DFT results

When Li<sub>2</sub>LaAlO<sub>4</sub> (lithium lanthanum aluminum oxide) (P3<sub>1</sub>21) is calculated with HSE06, the volume per atom is 11.3 Å³ per atom.
We ran HSE06 on HfHgCuNaO<sub>4</sub> (P2/c) and found that its volume per atom is 15.0 Å³ per atom.
We ran r2SCAN on the Mn-Pd-Cu-Pb compound Mn<sub>3</sub>Pd<sub>5</sub>CuPb (Pmm2) and found that its volume per atom is 15.6 Å³ per atom.
We ran r2SCAN+rVV10 on Si<sub>3</sub>SeS<sub>5</sub> (C2/m) and found that its volume per atom is 24.9 Å³ per atom.
We ran r2SCAN on Co<sub>2</sub>FeSi (cobalt iron silicide) (Cmcm) and found that its volume per atom is 11.0 Å³ per atom.
When Pb<sub>12</sub>Ti<sub>11</sub>TcO<sub>36</sub> (lead titanium technetium oxide) (P4mm) is calculated with r2SCAN, the volume per atom is 12.9 Å³ per atom.
When NbW<sub>3</sub>C<sub>4</sub> (niobium tungsten carbide) (P6<sub>3</sub>/mmc) is calculated with r2SCAN, the volume per atom is 10.6 Å³ per atom.
When the Ni-Be-Zn compound Ni<sub>5</sub>Be<sub>4</sub>Zn (R-3m) is calculated with r2SCAN, the volume per atom is 9.3 Å³ per atom.
We ran r2SCAN+rVV10 on Mg<sub>6</sub>Ca<sub>12</sub>Sb<sub>4</sub>As<sub>2</sub>S<sub>9</sub> (C2/m) and found that its volume per atom is 24.5 Å³ per atom.
We ran r2SCAN on Rh<sub>2</sub>Ge<sub>3</sub>O<sub>9</sub> (C2/c) and found that its volume per atom is 9.9 Å³ per atom.
We ran r2SCAN on ScZrCo<sub>2</sub>Si<sub>2</sub> (scandium zirconium cobalt silicide) (P-62m) and found that its volume per atom is 15.0 Å³ per atom.
When Ga<sub>2</sub>Ca<sub>3</sub>As<sub>2</sub>S<sub>2</sub> (P6<sub>3</sub>/mmc) is calculated with r2SCAN, the volume per atom is 23.0 Å³ per atom.